Calculated properties

Crystal & Space group & System & Method & Remark & Total magnetic moment per atom [μB/atom] \\
\hline
Pd2NiF8 & C2/m & (100) surface, 8.9 Å film & DFT-HSE06 & not the ground state; doubtful & 0.18 \\
Ag₆MoCrS₈ & Amm2 & - & DFT-HSE06 & - & 0.12 \\